First-principles data

Q: What does ωB97M-V/C-PCM//B3LYP-D4 give for aqueous-phase B–O bond scission by H2O, assisted by H3PO4, in the B(OH)F–OSi(OH)3 cluster model of borosilicate glass (associative pathway, 3 additional explicit waters, etchant concentration 1 mol/L) (remark: this method missed its lab check)?
A: The Gibbs energy of the third transition state relative to the separated reactants (H transfer, 25 °C) is 45.8 kJ/mol and the Gibbs energy of the third intermediate relative to the separated reactants (adduct, 25 °C) is 24.9 kJ/mol.

Task: estimate the PBE0-D3(BJ)/SMD//B3LYP-D4 result for neutral Si–N hydrolysis of SiF3-NHSiH3 (Si3N4 cluster model) in water (1 extra explicit H2O, pure water, associative mechanism) (remark: this method missed its lab check; no saddle was found, so a constrained structure stands in for it).
Answer: Gibbs energy of the third transition state relative to the separated reactants (Si-N breaks, 25 °C) -5.7 kJ/mol

Task: estimate the PBE0-D3(BJ)/SMD//B3LYP-D4 result for the reaction of the HF2⁻ anion with GaF2(H2O)–NHGa(OH)2(H2O) (model compound for GaN) that cleaves the Ga–N linkage in water (3 additional explicit waters, etchant concentration 1 mol/L, via initial coordination of the entering group to the metal) (remark: this method missed its lab check; no saddle was found, so a constrained structure stands in for it; includes the metal's uptake of water; the metal may hold too few waters; forms with a further bridge, which can be much lower, were left out).
Answer: Gibbs energy of the third transition state relative to the separated reactants (Ga-N breaks, 25 °C) 30.6 kJ/mol

Task: estimate the DLPNO-CCSD(T)/CBS//B3LYP-D4 plus ωB97M-V/SMD solvation result for the aqueous Si(SiH3)3-H + OH⁻ reaction (Si-H cleavage, Si cluster model) (associative pathway, 2 additional explicit waters, etchant concentration 1 mol/L) (remark: this method missed its lab check; in ωB97M-V/SMD it lies below a neighboring minimum, so is no barrier from that side).
Answer: Gibbs energy of the third transition state relative to the separated reactants (H transfer, 25 °C) 55.0 kJ/mol

Task: estimate the ωB97M-V/SMD//B3LYP-D4 result for the aqueous cleavage of the Si-O bond of SiF3-OSiH3 (a cluster model of SiO2) by HF (1 further explicit water, etchant at 1 mol/L, associative path) (remark: this method missed its lab check; no saddle was found, so a constrained structure stands in for it).
Answer: Gibbs energy of the third transition state relative to the separated reactants (Si-O breaks, 25 °C) 35.5 kJ/mol

Task: estimate the PBE0-D3(BJ)/SMD//B3LYP-D4 result for the aqueous cleavage of the B-O bond of B(OH)F-OSi(OH)3 (a cluster model of borosilicate glass) by HF with HCl (associative route in 1 M pre-associated etchant with 3 extra explicit solvent waters) (remark: this method missed its lab check; no saddle was found, so a constrained structure stands in for it).
Answer: Gibbs energy of the third transition state relative to the separated reactants (B-O breaks and H transfer, 25 °C) 22.4 kJ/mol

Q: What does ωB97M-V/SMD//B3LYP-D4 give for the aqueous cleavage of the Si-P bond of SiH2(OH)-PH2 (a cluster model of phosphorus-doped silicon) by HF with H3O⁺ (associative route in 1 M pre-associated etchant with 3 extra explicit solvent waters) (remark: this method missed its lab check; no saddle was found, so a constrained structure stands in for it; in ωB97M-V/SMD it lies below a neighboring minimum, so is no barrier from that side)?
A: The Gibbs energy of the third transition state relative to the separated reactants (Si-O forms, 25 °C) is -1.2 kJ/mol.

Q: What does LC-ωPBE-D3(BJ)/SMD//B3LYP-D4 give for water-induced Ge–O bond scission in the SiGe-oxide model cluster Ge(OH)F2-OSiH3 in aqueous media (+3 explicit H2O, pure H2O, associative) (remark: this method missed its lab check; in ωB97M-V/SMD it lies below a neighboring minimum, so is no barrier from that side)?
A: The Gibbs energy of the third transition state relative to the separated reactants (2 H transfers, 25 °C) is 14.1 kJ/mol and the Gibbs energy of the fourth transition state relative to the separated reactants (H transfer, 25 °C) is 14.4 kJ/mol.

Task: estimate the ωB97M-V/C-PCM//B3LYP-D4 result for the aqueous cleavage of the Si-N bond of SiF3-NHSiF3 (a cluster model of silicon nitride) by HF (3 further explicit waters, etchant at 1 mol/L, associative path) (remark: this method missed its lab check; in ωB97M-V/SMD it lies below a neighboring minimum, so is no barrier from that side).
Answer: Gibbs energy of the third transition state relative to the separated reactants (H transfer, 25 °C) 14.8 kJ/mol

Q: What does LC-ωPBE-D3(BJ)/SMD//B3LYP-D4 give for the aqueous cleavage of the Si-O bond of Si(OH)3-OZr(OH)3 (a cluster model of a silicate of Zr) by water (helped by H3PO4) (3 further explicit waters, etchant at 1 mol/L, associative path) (remark: this method missed its lab check; includes the metal's uptake of water; the metal may hold too few waters; forms with a further bridge, which can be much lower, were left out)?
A: The Gibbs energy of the third transition state relative to the separated reactants (Si-O breaks, 25 °C) is 14.7 kJ/mol.

Q: What does ωB97M-V/C-PCM//B3LYP-D4 give for the oxidation of the In–P bond in the InP cluster model In(OH)2(H2O)-PH2 by H2O2 in aqueous solution (1 further explicit water, etchant at 1 mol/L, multistep oxidation) (remark: this method missed its lab check; in ωB97M-V/SMD it lies below a neighboring minimum, so is no barrier from that side; includes the metal's uptake of water; the metal may hold too few waters)?
A: The Gibbs energy of the third transition state relative to the separated reactants (2 H transfers, 25 °C) is -298.1 kJ/mol.

Task: estimate the ωB97M-V/C-PCM//B3LYP-D4 result for the oxidation of the Ge–Si bond in the SiGe cluster model GeHF2-SiH3 by H2O2 in aqueous solution (3 extra explicit H2O, [etchant] = 1 M, multistep oxidation pathway) (remark: this method missed its lab check).
Answer: Gibbs energy of the third transition state relative to the separated reactants (Ge-O forms, O-O breaks and 2 H transfers, 25 °C) 77.5 kJ/mol

Task: estimate the ωB97M-V/SMD//B3LYP-D4 result for the aqueous cleavage of the Si-O bond of Si(OH)3-OSn(OH)3 (a cluster model of a silicate of Sn) by water (helped by H3PO4) (3 further explicit waters, etchant at 1 mol/L, associative path) (remark: this method missed its lab check; in ωB97M-V/SMD it lies below a neighboring minimum, so is no barrier from that side; includes the metal's uptake of water; the metal may hold too few waters; forms with a further bridge, which can be much lower, were left out).
Answer: Gibbs energy of the third transition state relative to the separated reactants (H transfer, 25 °C) 3.7 kJ/mol

Task: estimate the ωB97M-V/SMD//B3LYP-D4 result for the aqueous cleavage of the Si-O bond of Si(OSiH3)F2-OSiH3 (a cluster model of SiO2) by water (2 further explicit waters, in pure water, associative path) (remark: this method missed its lab check; in ωB97M-V/SMD it lies below a neighboring minimum, so is no barrier from that side).
Answer: Gibbs energy of the third transition state relative to the separated reactants (H transfer, 25 °C) 45.7 kJ/mol and Gibbs energy of the fourth transition state relative to the separated reactants (Si-O breaks, 25 °C) 44.8 kJ/mol

Q: What does ωB97M-V/C-PCM//B3LYP-D4 give for the aqueous cleavage of the Si-H bond of Si-H at a corner of a ten-atom cage cut from silicon and capped with H, as on a (111) face (a cluster model of silicon) by OH⁻ with N(CH3)4⁺ (associative route in 1 M pre-associated etchant with 3 extra explicit solvent waters) (remark: this method missed its lab check; in ωB97M-V/SMD it lies below a neighboring minimum, so is no barrier from that side)?
A: The Gibbs energy of the third transition state relative to the separated reactants (H transfer, 25 °C) is 54.7 kJ/mol.

Task: estimate the ωB97M-V/SMD//B3LYP-D4 result for Ga-P bond breaking by HF(aq) in GaP modeled as a Ga(OH)2(H2O)-PH2 cluster (without additional explicit water molecules, etchant 1 mol L⁻¹, route in which the metal binds the incoming group first) (remark: this method missed its lab check; in ωB97M-V/SMD it lies below a neighboring minimum, so is no barrier from that side; includes the metal's uptake of water; the metal may hold too few waters).
Answer: Gibbs energy of the third transition state relative to the separated reactants (Ga-P breaks, 25 °C) -32.6 kJ/mol